Computed values

formula & case & functional & remark & result \\
\hline
5-layer WS2 slab with the stacking sequence AbA-BcB-CaC-AbA-BcB & site order: bottom to top, uppercase = anion & HSE06 on r2SCAN+rVV10 geometries & not checked against measurements & K-point conduction-band minimum (CBM) measured from the upper-surface vacuum level -3.993 eV; wavefunction weight on layer 1 from the bottom at the conduction band edge Ec 100 %; wavefunction weight on layer 2 from the bottom at the conduction band edge Ec 0.00 %; wavefunction weight on layer 3 from the bottom at the conduction band edge Ec 0.00 %; wavefunction weight on layer 4 from the bottom at the conduction band edge Ec 0.00 %; wavefunction weight on layer 5 from the bottom at the conduction band edge Ec 0.00 % \\
AbA BcB AbA BaB AcA polytype of 5-layer WSe2 & site order: bottom to top, uppercase = anion & rev-vdW-DF2 with spin-orbit coupling & not checked against measurements & conduction band edge at a fraction 0.56 of the path from Γ to K with respect to the vacuum level above the slab -4.133 eV; wavefunction weight on layer 1 from the bottom at the conduction band edge Ec 14 %; wavefunction weight on layer 2 from the bottom at the conduction band edge Ec 28 %; wavefunction weight on layer 3 from the bottom at the conduction band edge Ec 43 %; wavefunction weight on layer 4 from the bottom at the conduction band edge Ec 13 %; wavefunction weight on layer 5 from the bottom at the conduction band edge Ec 2 % \\
5-layer stack of BN in Ab Bc Ab Ba Ac stacking & site order: bottom to top, uppercase = anion & rev-vdW-DF2 with spin-orbit coupling & not checked against measurements & conduction band minimum at M relative to the top vacuum level -1.629 eV; wavefunction weight on layer 1 from the bottom at the conduction band edge Ec 3 %; wavefunction weight on layer 2 from the bottom at the conduction band edge Ec 29 %; wavefunction weight on layer 3 from the bottom at the conduction band edge Ec 33 %; wavefunction weight on layer 4 from the bottom at the conduction band edge Ec 26 %; wavefunction weight on layer 5 from the bottom at the conduction band edge Ec 9 % \\
5-layer stack of H-MoTe2 in AbA CaC AbA CaC AbA stacking & site order: bottom to top, uppercase = anion & rev-vdW-DF2 with spin-orbit coupling & not checked against measurements & conduction band edge at a fraction 0.63 of the path from Γ to K with respect to the vacuum level above the slab -4.177 eV; wavefunction weight on layer 1 from the bottom at the conduction band edge Ec 8 %; wavefunction weight on layer 2 from the bottom at the conduction band edge Ec 27 %; wavefunction weight on layer 3 from the bottom at the conduction band edge Ec 28 %; wavefunction weight on layer 4 from the bottom at the conduction band edge Ec 27 %; wavefunction weight on layer 5 from the bottom at the conduction band edge Ec 8 % \\
5-layer stack of MoS2 in AbA BcB CbC BcB AbA stacking & site order: bottom to top, uppercase = anion & rev-vdW-DF2 with spin-orbit coupling & not checked against measurements & conduction band edge at a fraction 0.53 of the path from Γ to K with respect to the vacuum level above the slab -4.552 eV; wavefunction weight on layer 1 from the bottom at the conduction band edge Ec 12 %; wavefunction weight on layer 2 from the bottom at the conduction band edge Ec 24 %; wavefunction weight on layer 3 from the bottom at the conduction band edge Ec 28 %; wavefunction weight on layer 4 from the bottom at the conduction band edge Ec 24 %; wavefunction weight on layer 5 from the bottom at the conduction band edge Ec 12 % \\